Computed values

We ran LDA on a neutral Al vacancy (next to 3 As and 1 Sb) in In4Al2As3Sb3 (P1) (24-atom cell, from the pure elements) (remark: doubtful: it includes the strain energy of another functional's geometry) and found that its formation energy is 3.03 eV.